Computed values

the 5-cation-layer α-Ga$_2$O$_3$(0001) slab (corundum, R$\bar{3}$c) in vacuum (indexed on a 5.0 × 5.0 × 13.4 Å cell, bare) was studied in r²SCAN+rVV10 (remark: this method missed its lab check), where its percent change in the distance between cation planes 1 and 2 with respect to the bulk (counting inward from each surface and averaging the two) equals -20.9 % and its percent change in the distance between cation planes 2 and 3 with respect to the bulk (counting inward from each surface and averaging the two) equals 3.8 %.
Within r²SCAN, a Zn atom (bonded to 3 O and 1 H; to 4 O without the defect; 1.84 Å from the defect) at an O vacancy holding one H (charge +1; as H on metal; the missing O was bonded to 2 Ga and 2 Zn; nearest metals Ga at 1.9 Å, Zn at 2.0 Å, Zn at 2.3 Å, Ga at 2.4 Å and Ga at 3.2 Å) in amorphous Ga-Zn-O with Ga:Zn = 5:1 (remark: such values missed their lab check; a learned potential made the glass) is found to have a ⁶⁷Zn quadrupole coupling constant (C_Q) of 38.7 MHz and a quadrupolar asymmetry of 0.49.
the gas-phase dissociative ionization e⁻ + SnMe(NMe2) → Sn(NMe2)⁺ + CH3 + 2 e⁻ was studied in PBE0-D3(BJ)//ωB97X-D3(BJ) (remark: not checked against measurements), where its thermochemical threshold at 0 K equals 8.73 eV.
Within r²SCAN+rVV10, the reaction Si2Cl6(g) → Si2Cl5* + Cl* (dissociative adsorption) at two neighbouring rebonded atoms at a step's foot (bare Si and bare Si) on otherwise H-covered Si(001)-2×1 with rebonded SB steps (4.73 nm² cell) (remark: the saddle covers only part of the step) is found to have a TS distance between the two Si atoms that become bonded of 2.95 angstrom, a transition-state interatomic distance of the Cl–Si bond made in the reaction of 3.87 angstrom, a TS bond length of the Si–Cl bond that is cleaved of 2.08 angstrom and a lower-bound estimate of the transition structure's imaginary frequency of 36 cm⁻¹.
Within DD-r²SCAN, a vacancy of C in 3C-SiC [F-43m] (in its lowest form at each charge) (remark: not checked against measurements) is found to have a (+2/+1) thermodynamic transition level above the valence band edge of 1.82 eV, a shift per unit pressure of the (+2/+1) defect level measured from the valence band edge, E$_T$ − E$_V$ of -5 meV/GPa and a linear pressure coefficient of E$_{CBM}$ − ε(+2/+1) of 3 meV/GPa.
Within r²SCAN+rVV10, the etch step (*O)2SiF2 + HF(g) + HF(g) → (*O)SiF3 + *OH + HF(g) (HF breaking the Si-O back bond, with a second HF as the proton's relay; once the site has reacted with 1 HF) on amorphous SiO$_2$ with 1.4 × 10¹⁴ free OH groups/cm² (at the Si that starts bonded to F at 1.58, F at 1.58, O at 1.59 and O at 1.60 Å, whose 1.60 Å bond breaks, 1.45 nm² cell) (remark: not checked against measurements; one patch of a glass that a learned potential made; one site of one small amorphous model; the surface is metastable, as it has a lower form) is found to have an E$_{rxn}$ (non-interacting products minus non-interacting reactants) of -0.42 eV, an overall reaction energy at the best site identified (reactants and products both separated) of -0.57 eV and a relative energy of the adsorbed product state (separated reactants = 0) of -0.95 eV.
The reaction RuCp2 → C10H9Ru* + H* (by C-H scission; RuCp2 = bis(cyclopentadienyl)ruthenium) at a full inhibitor layer of acetic acid (bound by AcOH → C2H3O2* + ½ H2; 7.6 per nm²), less one molecule per cell, on pristine Ru(0001) (1.57 nm² cell) was studied in r²SCAN+rVV10, where its net Bader charge of the reacting Ru atom at the TS equals 0.15 e, its net Bader charge of the reacting C atom at the TS equals -0.27 e and its net Bader charge of the reacting H atom at the TS equals 0.03 e.
Within transition-state theory on HSE06-D3(BJ)//r²SCAN+rVV10, the reaction BuSH → SBu* + H* (by S-H scission; BuSH = butanethiol) on a-WO$_3$ surface (4.1 OH nm⁻²) representing the native oxide of tungsten (1.46 nm² cell, gas at 10 Pa) (remark: r2SCAN+rVV10 missed its lab check on sticking probabilities; one patch of a glass that a learned potential made; with estimated vibrations) is found to have a log10 of the first-order rate constant for reaction of the adsorbed species, in s⁻¹, at 250 °C of 0.4.
A Zn atom (bonded to 4 O; 3.58 Å from the defect) at an O vacancy (charge 0; the missing O was bonded to 2 In and 1 Ga; nearest metals Ga at 1.5 Å, In at 1.8 Å, In at 2.5 Å, Ga at 3.4 Å and Zn at 3.5 Å) in amorphous InGaZnO_x (In/Ga/Zn molar ratio 3/1/2) was studied in r²SCAN (remark: such values missed their lab check; a learned potential made the glass; the sign means little, as η is near 1), where its ⁶⁷Zn quadrupole coupling constant (C_Q) equals 18.5 MHz and its quadrupolar asymmetry equals 0.93.
An interstitial C atom in TiAl$_3$ [I4/mmm] (under 1 bar each of CH4 and H2, if no compound forms) was studied in PBEsol on rescaled r²SCAN geometries (remark: not checked against measurements; beyond the dilute limit, so only a formal value), where its base-10 logarithm of the solid solubility of carbon at 800 °C in atoms per matrix atom equals -1.1.
HF-induced splitting of Si(OH)$_3$-OSiF$_3$ (SiO$_2$ model cluster) at its Si–O bond under aqueous conditions (3 further explicit waters, etchant at 1 mol/L, an alternative to the lowest path found, associative path) was studied in ωB97M-V/C-PCM//B3LYP-D4 (remark: this method missed its lab check), where its effective activation Gibbs energy at 25 °C (maximum rise above the lowest preceding minimum, reactants included) equals 53.9 kJ/mol.
a Se vacancy with added 2 F near the interface of amorphous HfO2 on monolayer WSe2 (1.6 Å into the monolayer WSe2 from interface 1) was studied in HISS (remark: one site in one model; not checked against measurements), where its passivation reaction energy (negative if exothermic) exchanging atoms with F2 molecules (Fermi level at mid-gap of monolayer WSe2) equals -7.88 eV and its passivation reaction energy (negative if exothermic) from 2 HF, releasing H2 (Fermi level at mid-gap of monolayer WSe2) equals -1.80 eV.
Within r²SCAN+rVV10, a vacuum-separated HfO$_2$ (001) slab containing 6 cation planes and constructed from the tetragonal structure (space group P42/nmc) (indexed on a 3.6 × 3.6 × 5.2 Å cell, with 1 HF taken up on each face per 25 Å² cell) (remark: not checked against measurements; the film left that phase as it relaxed, and what it became depends on the search; sensitive to the arrangement of H) is found to have a magnitude of the vacuum-level offset between the two faces of 0.21 eV.
Within HSE, a Ga vacancy with 3 added H near the amorphous Al$_2$O$_3$/amorphous InGaZnO$_4$ interface (0.4 Å into the amorphous InGaZnO4 from interface 1) (remark: one site in one model; not checked against measurements) is found to have a total energy gain from adding 3 free H atoms, with the Fermi level at the bottom of the conduction band of amorphous InGaZnO$_4$ of 11.25 eV.
Zn(acac) adsorbed on Cu(111) (acac: acetylacetonate) was studied in r²SCAN+rVV10//rev-vdW-DF2 (remark: the same calculation in rev-vdW-DF2 missed its lab check), where its formation energy relative to Zn(s), CH$_4$(g), H$_2$O(g) and H$_2$(g) equals 4.65 eV.
Within HSE06 on r²SCAN geometries, an O atom (bonded to 2 In and 2 Zn; 2.43 Å from the defect) at an O vacancy (charge +2; the missing O was bonded to 2 In and 2 Zn; nearest metals In at 2.2 Å, Zn at 2.2 Å, Zn at 2.2 Å, In at 2.3 Å and Zn at 3.6 Å) in amorphous InGaZnO_x (In/Ga/Zn molar ratio 5/1/6) (remark: such values missed their lab check; a learned potential made the glass; includes a lasting rearrangement of the glass; the sign means little, as η is near 1) is found to have a ¹⁷O quadrupolar coupling constant C_Q of -2.67 MHz.
Within r²SCAN on r²SCAN+rVV10 geometries, an O atom (bonded to C, and to Ti of the surface) of intact adsorbed acetylacetone (enol) on clean C54-TiSi$_2$(001) (coverage 0.64 per nm²) (remark: the thin slab distorts; the surface is metastable, as it has a lower form) is found to have a ground-state partial charge on O from Bader analysis of -1.24 e, a Bader charge of O with the core hole (hole charge included) of -0.76 e and a number of electrons gained by the adsorbate on core-hole formation from Bader analysis, which overestimates the charge transfer of 0.43.
the reaction 3/2 Ru(s) + O3(g) → 3/2 RuO2(s) was studied in optB88-vdW//rev-vdW-DF2 (remark: not checked against measurements), where its E$_{elec}$(products) − E$_{elec}$(reactants) equals -7.05 eV, its free energy of reaction, ΔG$_r$, at 200 °C and a partial pressure of 1 bar for each gas equals -5.96 eV, its free energy of reaction, ΔG$_r$, at 300 °C and a partial pressure of 1 bar for each gas equals -5.75 eV and its free energy of reaction, ΔG$_r$, at 400 °C and a partial pressure of 1 bar for each gas equals -5.54 eV.
Within r²SCAN, a C atom occupying an As lattice site in GaAs (charge -1) (remark: such values missed their lab check; one k-point can split like atoms by about 0.3 eV) is found to have an initial-state As 3d core-level shift (CLS) in binding energy vs. pristine bulk, mean over 12 atoms 3.9 Å from the defect centre of -0.28 eV.
interstitial O at the Si-terminated CoSi$_2$(111)/N-terminated WC-type TaN(0001) coincidence interface (one solute atom per 0.86 nm², matched at 7:12 surface cells, rotated by 10.9°, TaN strained by -2.2% and -2.2%) was studied in r²SCAN (remark: this method missed its lab check; an idealized interface, with no sites tried inside the TaN; a lower structure may exist; the clean interface may be only metastable; the fracture surfaces are metastable; a lower, rearranged form isn't counted; the conductor would break within itself first), where its Rice-Wang embrittlement energy per solute atom, signed negative for embrittlers and positive for cohesion enhancers, solute ending up on the TaN fracture surface equals -0.77 eV and its change in Griffith work of interfacial separation due to the solute, per unit area, solute on the TaN free surface after cleavage equals -0.14 J m⁻².
the gas-phase reaction Hf(CH3)2Cp2 + cyclo[NHSiH2NHSiH2] → Hf(NHSiH2NHSiH2CH3)(CH3)Cp2 (second reactant: a molecular model of a silazane ring of two Si; surface modeled: silicon nitride) was studied in PW6B95-D3(BJ)//ωB97X-D3(BJ) (remark: not checked against measurements; a structure keeps a stray imaginary mode), where its Δ‡H at 298 K (singlet PES, referenced to separated reactants) equals 33.5 kJ/mol.
Within ωB97M-V//ωB97X-D3(BJ), the gas-phase dissociative electron attachment e⁻ + α-terpinene → C9H13⁻ (SMILES C[CH]C1=CC=C(C)CC1) + CH3 (parent molecule: 1-isopropyl-4-methyl-1,3-cyclohexadiene) (remark: not checked against measurements) is found to have a thermochemical threshold at 0 K of 2.22 eV.
The reaction N(surface) + H2O(g) + 1/2 H2(g) → O(surface) + NH3(g) on initially bare cubic TaN(100), after replacing 7.8 N per nm² by O (0.77 nm² cell) was studied in rev-vdW-DF2//r²SCAN+rVV10 (remark: not checked against measurements; a rebuilt layer, which a real surface needn't reach; the starting surface has a lower form), where its average ΔE of reaction over the coverage range from zero to the present coverage equals -0.84 eV and its mean energy change of the reaction on going from 5.2 nm⁻² to this coverage equals -1.20 eV.
Within transition-state theory on CCSD(T)//PBE0-D3(BJ), the gas-phase reaction InEt3 + H2S → InEt2(SH) + C2H6 (remark: not checked against measurements; the barrier from the reactants' complex may be much higher) is found to have a log10 of the reaction frequency per molecule (s⁻¹) in 100 Pa of co-reactant at 200 °C of -1.9, a log10 of the reaction frequency per molecule (s⁻¹) in 100 Pa of co-reactant at 300 °C of -1.2 and a log10 of the reaction frequency per molecule (s⁻¹) in 100 Pa of co-reactant at 400 °C of -0.7.